Calculated properties

MgBeSn<sub>2</sub>P<sub>4</sub> in I-4 | r2SCAN | strongest Raman line: 289 cm-1 | strongest Raman line percent of area: 37 | strongest Raman line efficiency: 6900 ×10⁻⁹ per cm per sr | total Raman efficiency: 19000 ×10⁻⁹ per cm per sr | mean electronic permittivity: 9.18
SiO<sub>2</sub> in I-42d | r2SCAN | strongest Raman line: 333 cm-1 | strongest Raman line percent of area: 82 | strongest Raman line efficiency: 49 ×10⁻⁹ per cm per sr | total Raman efficiency: 60 ×10⁻⁹ per cm per sr | mean electronic permittivity: 2.15 [experimental value: SiO2 (phase not stated): electronic permittivity 2.3 (square of refractive index)]
Heusler Ni<sub>2</sub>MnAl | r2SCAN | strongest Raman line: 192 cm-1
SrBiO<sub>2</sub>Br in Cmcm | r2SCAN | strongest Raman line: 540 cm-1 | strongest Raman line percent of area: 25 | strongest Raman line efficiency: 210 ×10⁻⁹ per cm per sr | total Raman efficiency: 850 ×10⁻⁹ per cm per sr | mean electronic permittivity: 4.09
ScGaO<sub>3</sub> in P6<sub>3</sub>cm | r2SCAN | strongest Raman line: 247 cm-1 | strongest Raman line percent of area: 13 | strongest Raman line efficiency: 33 ×10⁻⁹ per cm per sr | total Raman efficiency: 250 ×10⁻⁹ per cm per sr | mean electronic permittivity: 4.17
wurtzite CdTe in P6<sub>3</sub>mc | r²SCAN+rVV10 and r²SCAN | strongest Raman line: 141 cm-1 | strongest Raman line percent of area: 39 | strongest Raman line efficiency: 100 ×10⁻⁹ per cm per sr | total Raman efficiency: 250 ×10⁻⁹ per cm per sr | mean electronic permittivity: 7.28 [experimental value: CdTe (sphalerite, F-43m): electronic permittivity 7.21]
Li<sub>10</sub>B<sub>14</sub>O<sub>25</sub>Cl<sub>2</sub> in F23 | r2SCAN | strongest Raman line: 609 cm-1 | strongest Raman line percent of area: 30 | strongest Raman line efficiency: 13 ×10⁻⁹ per cm per sr | total Raman efficiency: 43 ×10⁻⁹ per cm per sr | mean electronic permittivity: 2.69
NaCaIrH<sub>6</sub> in F-43m | r2SCAN | strongest Raman line: 837 cm-1 | strongest Raman line percent of area: 52 | strongest Raman line efficiency: 930 ×10⁻⁹ per cm per sr | total Raman efficiency: 1800 ×10⁻⁹ per cm per sr | mean electronic permittivity: 3.66